DFT results

InGa5TeSe5, neutral vacancy on the Ga sublattice (site 4 of 5) in a sheet, supercell of 36 atoms | LDA (remark: doubtful) | work function 5.4 eV
Ti3CN2 (space group P21/m), Si substituting for C, 1 in 4 | HSE06 | density of states within about 0.4 eV of the Fermi level 0.295 states/eV per atom
titanium tantalum carbide (Ti2Ta2C3) (space group No. 12), (001) surface plane, d_slab = 15.5 Å | PBEsol | density of states within about 0.2 eV of the Fermi level 0.490 states/eV per atom
niobium chromium aluminum carbide (Nb3CrAl2C2) (space group No. 156) | PET-OMat-S (machine-learned potential) (remark: without LO-TO splitting) | highest zone-center phonon frequency 646 cm-1
spinel Na2WO4, neutral vacancy on the Na sublattice, supercell of 28 atoms | PBEsol | mean outward shift of the defect site's first shell of neighbours 0.102 Å | largest shift of a host atom 0.131 Å
SnSi3Se8 (space group No. 5) | PBEsol | hole mass (harmonic mean over directions) 0.514 m_e | shear modulus (Hill average) 12.29 GPa | Young's modulus (Hill average) 30.53 GPa | highest zone-centre vibration of the computed cell 445.5 cm⁻¹ | Poisson's ratio (Hill average) 0.242 | longitudinal speed of sound in a polycrystal 2.898 km/s
Cr2Al3 (space group P4132) | SevenNet-0 (machine-learned potential) | volume 14 Å³/atom
Mo-Ru-Co-Al compound MoRuCoAl9 (space group No. 1) | PBEsol | density of states within about 0.4 eV of the Fermi level 0.385 states/eV per atom | spin polarisation near the Fermi level -32.86 % | largest spin moment on one atom 0.942 μB
Y-Sc-Cu compound Y4ScCu5 (space group No. 123), (101) surface plane, d_slab = 13.3 Å | HSE06 (remark: doubtful: it includes the strain energy of another functional's geometry) | surface energy 1.4 J/m2
W-Ru-Co-Ni compound W8Ru6CoNi (space group No. 65) | SevenNet-l3i5 (machine-learned potential) | shear modulus (Hill average) 72.07 GPa | Young's modulus (Hill average) 198.7 GPa | highest zone-centre vibration of the computed cell 215.5 cm⁻¹ | energy of mixing from W4Ru3Co and W4Ru3Ni in the I4/mmm structure -1.356 meV/atom | Poisson's ratio (Hill average) 0.379 | longitudinal speed of sound in a polycrystal 4.871 km/s
Ti-In compound TiIn (space group No. 51), (001) surface plane, d_slab = 10.2 Å | r²SCAN+SOC | density of states within about 0.2 eV of the Fermi level 1.388 states/eV per atom
zinc titanium niobium oxide (ZnTiNb2O8) (space group No. 3), In substituting for Zn, 1/4 substitution | PBEsol | substitution energy 0.5 eV
MgZnSi2O6 (space group No. 15), (110) surface plane, d_slab = 12.9 Å | r²SCAN+rVV10 | electron affinity 3.3 eV
Co-Cu compound CoCu (space group No. 166), (10-11) surface plane, d_slab = 4.3 Å | r2SCAN | work function 4.7 eV
Ag-Cu compound Ag5Cu3 (space group No. 12) | MEAM (force field) | volume 15 Å³/atom
Zn-In compound ZnIn7 (space group No. 225), Mg substituting for Zn, 1/4 substitution | PBEsol | substitution energy -0.7 eV